NaAgPb2I6 (R3) by r²SCAN+rVV10 => nearest neighbours (Ag–I) 3.03 Å, nearest neighbours (Na–I) 3.12 Å, nearest neighbours (Pb–I) 3.20 Å
Rb₃CoCl₅ (I4/mcm, #140) by r²SCAN+U+rVV10 => nearest neighbours (Co–Cl) 2.26 Å, nearest neighbours (Rb–Cl) 3.21 Å